Within LDA, PdPtGe2 (palladium platinum germanide) in Pmn2_1, No. 31 (on the lattice of PdNiGe2) is found to have a density of states within about 0.2 eV of the Fermi level of 0.258 states/eV per atom.